Calculated properties

β-Si3N4(0001) with 6.0 NH2 and 6.0 NH per nm², recoil ejection of NH from the surface, kick along the outward normal to the group NH as a whole, which has 2 N-Si bonds to the surface and whose N lies 2.35 Å below the highest atom, 1.50 nm² cell at 0 K, one trajectory after a recoil of 11.26 eV / r2SCAN molecular dynamics / kinetic energy of the NH centre-of-mass motion normal to the surface after 4.62 fs 9.13 eV / kinetic energy of the NH centre-of-mass motion normal to the surface after 10.01 fs 5.63 eV / kinetic energy of the NH centre-of-mass motion normal to the surface after 16.68 fs 3.20 eV / kinetic energy of the NH centre-of-mass motion normal to the surface after 25.04 fs 2.07 eV / kinetic energy of the NH centre-of-mass motion normal to the surface after 35.51 fs 1.36 eV / kinetic energy of the NH centre-of-mass motion normal to the surface after 50.56 fs 0.67 eV